Calculated properties

According to DD-PBE0 on HSE06 geometries, the C-C pair (C_B–C_B) in BN [F-43m] (charge +1, spin 1/2, about Cs symmetry, nucleus: B with 4 N at 1.54 to 1.60 Å, 2.55 Å from the atom with the most spin, mean of 2 alike) has an isotropic ¹¹B hyperfine coupling a of 5.10 MHz, an axial ¹¹B hyperfine coupling b (A∥ = a + 2b) of 1.20 MHz, a quadrupole coupling eQVzz/h of ¹¹B of 0.51 MHz and a net spin on the atom (in its Voronoi cell) of 0.009 electrons.